Q: What does r2SCAN give for GdAsS in Pnma?
A: The average QTAIM atomic volume of Gd is 16.3 Å^3, the average QTAIM atomic volume of As is 22.8 Å^3 and the average QTAIM atomic volume of S is 25.0 Å^3.

Q: What does r2SCAN+rVV10 give for GaTeI7 in Pc?
A: The average QTAIM atomic volume of Ga is 15.3 Å^3, the average QTAIM atomic volume of Te is 26.0 Å^3 and the average QTAIM atomic volume of I is 49.1 Å^3.

Task: estimate the r2SCAN result for CrCoNi6 in Amm2.
Answer: average QTAIM atomic volume of Cr 9.6 Å^3, average QTAIM atomic volume of Co 10.8 Å^3 and average QTAIM atomic volume of Ni 11.0 Å^3

Task: estimate the r2SCAN+rVV10 result for C22H22N2O6 in P-1.
Answer: average QTAIM atomic volume of C 8.9 Å^3, average QTAIM atomic volume of H 5.5 Å^3, average QTAIM atomic volume of O 17.6 Å^3 and average QTAIM atomic volume of N 13.2 Å^3

Q: What does r2SCAN give for Y3Au2Zn4 in C2/m?
A: The average QTAIM atomic volume of Y is 15.8 Å^3, the average QTAIM atomic volume of Au is 28.7 Å^3 and the average QTAIM atomic volume of Zn is 19.6 Å^3.

Q: What does r2SCAN+rVV10 give for OsC6N4H8Cl4 in P-1?
A: The average QTAIM atomic volume of Os is 13.2 Å^3, the average QTAIM atomic volume of C is 10.3 Å^3, the average QTAIM atomic volume of N is 11.0 Å^3, the average QTAIM atomic volume of H is 5.1 Å^3 and the average QTAIM atomic volume of Cl is 29.4 Å^3.

Task: estimate the r2SCAN result for TaNb3C4 in Cmmm.
Answer: average QTAIM atomic volume of Ta 10.7 Å^3, average QTAIM atomic volume of Nb 10.8 Å^3 and average QTAIM atomic volume of C 11.6 Å^3

Task: estimate the r2SCAN+rVV10 result for Na5H29I2O24 in P-1.
Answer: average QTAIM atomic volume of Na 8.8 Å^3, average QTAIM atomic volume of H 1.9 Å^3, average QTAIM atomic volume of I 9.0 Å^3 and average QTAIM atomic volume of O 18.2 Å^3